formula  symmetry  case  method  result
MnFe$_{5}$Se$_{6}$  P$\bar{3}$m1  (0001) in-plane biaxial strain of +2.4%  DFT (LDA)  ε$_{⊥}$ (normal to the (0001) plane) -2.865 %
NaCuH$_{2}$S$_{2}$  Pccm  (010) in-plane biaxial strain of +0.5%  DFT-PBE  atomic volume 17 Å^3/atom
MgZnSiO$_{4}$  I2$_{1}$2$_{1}$2$_{1}$  +1% axial strain in the [010] direction  DFT-PBEsol  maximum first-shell bond length around silicon 1.651 Å; ⟨ε$_{⊥}$⟩ -0.336 %
ordered Nb$_{0.5}$Ta$_{0.5}$W  P2/m  (001) in-plane biaxial strain of -1.6%  PET-OMat-S (machine-learned potential)  E$_{strained}$ − E$_{unstrained}$ 7.413 meV atom⁻¹; mean in-plane normal stress in the tension-positive convention -4.481 GPa